formula	symmetry	method	electronic permittivity by r2SCAN
MgHgTe₂	R3m, #160	DFT (r2SCAN)	8.44
Zn₅BeGa₂Al₁₀O₂₄	C2, #5	DFT (r2SCAN)	3.28
Cs6Pb6Ti4Si2O21	P-31m	DFT (r2SCAN)	3.55
Cu₂HfI₆	P1̄, #2	DFT (r2SCAN)	5.45
BaLu₂Hf₄S₁₂	P1̄, #2	DFT (r2SCAN)	5.95
In₇Ga₈Al₁₆IrO₄₈	P2, #3	DFT (r2SCAN)	3.44
YbGaAlSe₂S₂	P4, #75	DFT (r2SCAN)	6.91
MgHgSn2P4	I-4	DFT (r2SCAN)	10.48
Rb2MgP2S6	Pnnm	DFT (r2SCAN)	3.80
ZnIn2SiAs4	I-4	DFT (r2SCAN)	11.96
RbNaTlGaF₆	F4̄3m, #216	DFT (r2SCAN)	2.49
MgHg₄S₅	I4̄m2, #119	DFT (r2SCAN)	8.32